First-principles data

Within rSCAN, orthorhombic Ca₃SeC₃ [Cmmm] (uniaxially strained by +1.5% along [010]) is found to have a calculated VBM–CBM gap of 0.55 eV.